DFT results

Ta$_{2}$Se$_{5}$ (Cmmm); PBE; electronic density of states near the Fermi level (within about 0.2 eV): 0.590 states/eV per atom
SrAlGeH (P3m1); PET-OMat-S+D3(BJ) (machine-learned potential); elastic stiffness constant C$_{44}$: 46.99 GPa; isotropic Poisson ratio (VRH): 0.173; polycrystalline longitudinal elastic wave velocity v$_{l}$: 5.175 km s⁻¹; transverse elastic wave velocity in the polycrystal: 3.255 km s⁻¹; elastic-constant Debye temperature T$_{D}$: 401.5 K
WSSe, 2D form, both in-plane lattice constants changed by +1.2%; Stillinger-Weber (force field); strain energy: 3.997 meV/atom; mean in-plane stress (σ$_{xx}$ + σ$_{yy}$)/2 (negative in compression): 1.738 N/m
Si$_{3}$C$_{5}$ (P$\bar{4}$3m), biaxially strained by -2.25% in the (001) plane, cell otherwise fixed; PBE+D3; strain energy: 18.12 meV/atom; mean in-plane stress σ$_{∥}$ (positive = tensile): -14.73 GPa
AlCu (P-6m2); AM05; calculated band-gap energy: 0.00 eV [experimental value: AlCu (body-centered orthorhombic): band gap = 0 eV (metallic, no gap)]
V3MoO6 (R3), +2.4% uniaxial strain along [0001], other dimensions held; PET-OMat-S (machine-learned potential) (remark: doubtful: it relaxed to a cell whose proportions differ from the given one's by over 8%); strain energy: 4.972 meV/atom; σ$_{uniaxial}$ (tensile > 0): 5.914 GPa
Sn$_{4}$S$_{3}$Se, 2D form, both in-plane lattice constants changed by +2.25%; PBEsol; avg. NN distance r$_{NN}$: 2.621 Å; thickness t measured between outermost atomic centres: 8.214 Å; minimum first-shell coordination distance d$_{min}$ of Sn: 2.575 Å; maximum first-shell bond length around tin: 3.172 Å
SbPbS$_{2}$ (P6$_{3}$/mmc); r2SCAN; volume: 27.4 Å3/atom
CuInSe$_{2}$, 2D form; PBEsol+D3(BJ); ionization potential: 5.14 eV
Ge5C3 (Pmm2); PET-MAD-S 1.6 (machine-learned potential); formation enthalpy: 0.51 eV atom⁻¹
Gd2Ni7P4 (Pmn21); PBE+U; lattice parameter a: 3.719 Å; lattice constant b: 9.173 Å; unit-cell parameter c: 10.32 Å
YAlO$_{3}$ (P3m1); PBE+D3(BJ) (remark: without LO-TO splitting); highest phonon wavenumber at q = 0 (without LO–TO splitting): 740 1/cm